Compound, Symmetry, Case, Functional, Remark, Result
quartz (silica), "P3221, No. 154", "C_{O}–C_{O} pair, most stable geometry for each charge state", DD-r2SCAN, not checked against measurements, E(0/1-) - E_VBM 7.61 eV
amorphous In-Zn-O with In:Zn = 1:2, -, "O atom (neighbours Zn at 1.97 Å (which has 4 O), Zn at 1.98 Å (4 O), Zn at 2.02 Å (4 O), In at 2.16 Å (6 O)), pristine structure from quench run 3", HSE06 ΔSCF on r2SCAN geometries, not checked against measurements; a learned potential made the glass, "EB(O 1s) − ⟨EB(O 1s, defect-free film)⟩ -0.11 eV"
hafnium oxide (HfO2), "Pca21, No. 29", "Mg_{Hf}, M_tot = 1 μ_B at q = -1, M_tot = 0 μ_B at q = -2", DD-r2SCAN, one charge is never the lowest (negative U); such values missed their lab check, 0 K emission peak width (FWHM) for capture of a CBM electron by the -1 charge state 0.57 eV
MgO, Fm-3m, "Tc on Mg's site, charge +3, spin 1, about D4h symmetry", r2SCAN on HSE06 geometries, -, total spin population on the Mg atoms 0.03 electrons; total spin population on the O atoms 0.45 electrons; total spin population on the Tc atoms 1.52 electrons
β-Si3N4(0001) with surface densities of 6.0 nm⁻² for NH2 and 6.0 nm⁻² for NH, -, "gain peak (mostly the symmetric C-H stretch of CH2 bonded to C and Ru) in the infrared difference spectrum (after less before, reacting groups only, field normal to the surface, 20 cm-1 line width) of the step Ru(dmbd)(CO)3 → Ru(dmbd)(CO)2* + CO (dmbd = 2,3-dimethylbutadiene), 1.5 nm² surface cell", r2SCAN+rVV10, such values missed their lab check in r2SCAN+rVV10; the product may have lower forms, harmonic frequency 3079 1/cm
amorphous In-Ga-O with In:Ga = 1:2, -, "O atom (bonded to 2 In and 1 Ga; 3.30 Å from the defect) at interstitial H (charge +1; as a hydroxyl; nearest metals Ga at 2.4 Å, In at 2.6 Å, In at 2.7 Å, In at 3.0 Å and Ga at 3.1 Å)", LAK on r2SCAN geometries, such values missed their lab check; a learned potential made the glass, C_Q (e²qQ/h) of ¹⁷O 5.18 MHz
CH3OH* → CH2OH* + H* on Mo(110) precovered with 12.5 CO/nm², -, supercell area of 1.12 nm², rev-vdW-DF2, -, "breaking C-H bond distance at the TS 1.57 Å; ν_imag of the transition state (magnitude, slab frozen) 756 1/cm; net Bader charge of the adsorbate at the transition state -0.27 e; ZPE(TS) − ZPE(reactant state) -0.16 eV"
non-crystalline In–Ga–Zn oxide with [In]:[Ga]:[Zn] = 3:1:1, -, "In atom (bonded to 6 O at 2.10 to 2.45 Å), pristine structure from quench run 6", HSE06 on r2SCAN geometries, "such values missed their lab check, which had only other elements; a learned potential made the glass", ¹¹⁵In C_Q -147 MHz
bare surface of amorphous InGaZnO4, -, "band of the antisymmetric C-H stretch of CH3 bonded to two Zn (the lower in wavenumber of 2 such; one mode per cell) at the reacting site after the step AlMe2* → AlMe* + Me* (earlier: AlMe3 monomer dissociates at its bond to Me), 1.2 nm² surface cell", PBEsol, "one small patch, and a learned potential made the glass; the product may have lower forms", mean length of the bonds involved in the stretch 1.109 Å
wurtzite gallium nitride, "P63mc, No. 186", "As_{N}–Be_{Ga} pair, most stable geometry for each charge state", HSE06, not checked against measurements, "E(1+/0) - E_VBM 0.76 eV; pressure dependence of the (+1/0) level above EV, d(ET − EV)/dP -3 meV/GPa; pressure coefficient of EC − ε(+1/0) 41 meV/GPa"
clean adatom-covered Ge(111)-(2×2) surface, -, "reaction SnH4(g) → SnH3* + H* (dissociative adsorption; SnH3 goes to the Ge rest atom and H to the Ge adatom) at an adatom and the nearest rest atom (bare Ge and bare Ge), 1.66 nm² supercell", transition-state theory on RPBE//r2SCAN+rVV10, r2SCAN+rVV10 missed its lab check on barriers; a barrierless path may exist; a lower path may exist, "log rate (base 10, s⁻¹ per free site) with the gas at 1 Torr as the initial state, at 300 °C -4.8; log rate (base 10, s⁻¹ per free site) with the gas at 1 Torr as the initial state, at 400 °C -3.8; log rate (base 10, s⁻¹ per free site) with the gas at 1 Torr as the initial state, at 500 °C -3.0"
diamond cubic Si, Fd-3m, "Au on Si's site next to Te on Si's site, charge 0, spin 1/2, about Cs symmetry", PBEsol on HSE06 geometries, -, total spin population on the Au atoms 0.16 electrons; total spin population on the Si atoms 0.83 electrons; total spin population on the Te atoms 0.01 electrons
Al1 Os1, "Pm-3m, No. 221", "Sn_{Al}, chemical potentials bounded by the elemental phases or spontaneous vacancy formation, competing compounds not considered", optB86b-vdW on r2SCAN geometries, not checked against measurements, dissolution energy of Sn from bulk Sn (Os-rich) 1.19 eV; dissolution energy of Sn from bulk Sn (Al-rich) 1.93 eV
ReF6 + BCl3 → ReClF5 + BCl2F ligand-exchange transition state in the gas phase, -, "doublet manifold, reaction step 2 of 2", ωB97X-D3(BJ), -, B-F bond distance (bond that forms during the reaction) 1.43 Å; Mayer bond index of the B-F bond that the reaction creates 0.84
H-terminated GaP(001)-(2×2), -, "reaction GaCl3(g) + H* → GaCl2* + HCl(g) (exchange with a surface group; the molecule's Cl atom bonds to the surface group's H atom, and the rest of the molecule stays on the surface) at a surface P atom, single H on every dimer, 1.18 nm² surface cell", r2SCAN+rVV10, not checked against measurements; no saddle was found, Ea (from the adsorbed state) 2.17 eV
layered hexagonal (held flat) GaN with Be on 25% of the cation sites and Ge on 25% of the cation sites, -, "stress-free, one quasi-random Ga24Be12Ge12N48 cell", HSE06 on r2SCAN+rVV10 geometries, not checked against measurements, E − Ewz 460.3 meV per formula unit